α-cristobalite SiO2(101) slab with single (Q3) silanols at a coverage of 4.9 nm⁻², C atom (in C2H8NSi; bonded to 3 H and N; one of 2 alike) of the adsorbed product of the step O-SiH(NMe2)2* → O-SiH2(NMe2)* + MeN=CH2 (earlier: SiH(NMe2)3 binds at O-H and loses NMe2 as HNMe2), surface coverage 0.61 nm⁻²; PBEsol ΔSCF on r2SCAN+rVV10 geometries (remark: its lab check passed, but had no case like this; the product may have lower forms); C 1s binding energy (referenced to the vacuum level of the adsorbate-free surface, calibrated to one measured line) 291.34 eV
transfer of one hydrogen atom from AlH(CH3)2* to the surface, leaving Al(CH3)2*, on Al/Ni-terminated NiAl(110) at an initial coverage of 12.8 Al* per nm², surface cell area 0.94 nm²; harmonic transition-state theory on rev-vdW-DF2 (remark: this method missed its lab check on clean surfaces' barriers; the surface itself rearranges); decadic logarithm of the forward rate coefficient in s⁻¹ at 200 °C 11.1; decadic logarithm of the forward rate coefficient in s⁻¹ at 300 °C 11.5; decadic logarithm of the forward rate coefficient in s⁻¹ at 400 °C 11.8; log10 of the reactive sticking probability at 300 °C 0.0
clean Mo(110) surface, reaction Ru(EtCp)2 → Ru(EtCp)* + EtCp* (Ru(EtCp)2 = bis(ethylcyclopentadienyl)ruthenium) at a full inhibitor layer of ethanol (bound by EtOH → C2H5O* + ½ H2; 5.9 per nm²), less one molecule per cell,, 1.54 nm² supercell; optB88-vdW//r2SCAN+rVV10 (remark: not checked against measurements; a product has no bond to the surface, and might desorb; the reference layer relaxed to a lower form); reaction energy from the separated reactants to the adsorbed products 0.44 eV
Si-N bond scission by aqueous HCl in Si(OH)3-NHSiH3 (a model cluster for Si3N4), with 3 additional explicit waters, etchant as a preformed complex at 1 M, direct adduct-free alternative to the lowest pathway located; LC-ωPBE-D3(BJ)/SMD//B3LYP-D4 (remark: this method missed its lab check; ωB97M-V's Si-N barriers are far below those from measured etch rates); effective activation Gibbs energy at 25 °C (maximum rise above the lowest preceding minimum, reactants included) 52.7 kJ/mol